## SiGe(0001) surface (P63/mmc), 12.8 Å layer with hydrogen surface passivation
DFT-PBEsol results
computed bandgap energy: 0.87 eV
observed: Si0.5Ge0.5 (alloy, amorphous): optical gap 1.43 eV (film, hydrogenated a-Si,Ge:H, about 50 at.% Ge, magnetron sputtered, Tauc plot)

## K2ClI(11-20) surface (R-3m), 4.5 Å thick
HSE06@PBE results
computed bandgap energy: 4.88 eV